Simulation summary

Q: What does r2SCAN+rVV10 give for NaTlBr₄ [I-42m, No. 121]?
A: The net magnetization is 0.0 μB per atom.

Q: What does r2SCAN give for LiFe2O3 [Immm]?
A: The net magnetization is 0.0 μB per atom.

Q: What does r2SCAN+rVV10 give for TeO2 [P212121]?
A: The net magnetization is 0.0 μB per atom.

Task: estimate the r2SCAN result for Li₃Pt₂Ag [P-3m1, No. 164].
Answer: net magnetization 0.0 μB per atom